DFT results

ωB97M-V/SMD//B3LYP-D4 with no outer waters gives [Bi(SO4)(OH)(H2O)5] dissolved in water (distorted pentagonal bipyramidal, singlet, ligand bound by 1 sulfuryl O; ligand, in any protonation state: sulfate) a Wiberg bond order from Bi to the ligand's sulfuryl O of 0.34, a bond order between bismuth and coordinated OH⁻ from Wiberg analysis of 0.68, a smallest Bi–O(water) Wiberg bond index (WBI) of 0.11 and a maximum Bi–OH₂ Wiberg bond index of 0.27.